At the r2SCAN level, Sn2HfCuS5 in Cmc2_1, no. 36 shows a mean Bader charge (Cu) of 0.54 e, a mean Bader charge (Hf) of 2.19 e, a mean Bader charge (Sn) of 1.18 e and a mean Bader charge (S) of -1.02 e.
According to r2SCAN, Ir-193 Moessbauer spectrometry of IrCo4Sc5 in P4/mmm, no. 123 has an isomer shift against Ir metal (Ir) of 1.26 mm/s.